formula; space group; functional; remark; result
CrTiVTe4; Cm; r²SCAN; -; "largest atomic moment 3.41 μB; magnetisation 0.46 T; size of the spin polarisation at Fermi level 99 %; lead of parallel spins over the best other order 12 meV per magnetic atom"
TiHf2O6 (110) surface; Pbcn, #60; r²SCAN+rVV10; perhaps lowered by a distortion; surface energy 1.6 J/m2
Cr8Mn3MgO16; P-4m2, #115; r²SCAN+U; -; bulk modulus 187 GPa
CuPt4Fe3; P4/mmm, #123; r²SCAN; -; volume 14 Å³/atom